First-principles data

c-Si, sulfur–tellurium defect pair (S_{Si}–Te_{Si}), charge +1, spin 1/2, about Cs symmetry, nucleus: Si with 4 Si at 2.35 to 2.37 Å, 3.75 Å from the atom with the most spin, mean of 2 alike | HSE06 (remark: probably depends on the cell's size; sensitive to the k-mesh; the isotropic part lacks core polarization) | isotropic ²⁹Si hyperfine parameter A_iso: -17.7 MHz | axial component b of the ²⁹Si hyperfine tensor (A∥ = a + 2b): -0.82 MHz
hafnon (HfSiO4), fluorine–hydrogen defect pair (F_{O}–H_{i}), charge -1, spin 1/2, about C1 symmetry, nucleus: Si with 4 O at 1.62 to 1.63 Å, 2.98 Å from the atom with the most spin | PBEsol on HSE06 geometries (remark: this charge is never the stable one; the isotropic part lacks core polarization) | isotropic ²⁹Si hyperfine parameter A_iso: -9.98 MHz | axial component b of the ²⁹Si hyperfine tensor (A∥ = a + 2b): -0.22 MHz
4H-SiC, carbon–scandium defect pair (C_{Si}–Sc_{Si}), 4H polytype, charge 0, spin 1/2, on the hexagonal site of Si and the quasi-cubic site of Si, about Cs symmetry, nucleus: Si with 4 C at 1.87 to 1.89 Å, 1.87 Å from the atom with the most spin | HSE06 (remark: the isotropic part lacks core polarization) | isotropic ²⁹Si hyperfine parameter A_iso: 29.8 MHz | axial component b of the ²⁹Si hyperfine tensor (A∥ = a + 2b): 0.66 MHz
beta-Si3N4, vanadium-for-silicon substitution, charge -1, spin 1, about Cs symmetry, nucleus: Si with 4 N at 1.67 to 1.75 Å, 3.07 Å from the atom with the most spin, mean of 2 alike | DD-PBE0 on HSE06 geometries (remark: the isotropic part lacks core polarization) | isotropic ²⁹Si hyperfine parameter A_iso: -8.74 MHz | axial component b of the ²⁹Si hyperfine tensor (A∥ = a + 2b): -0.56 MHz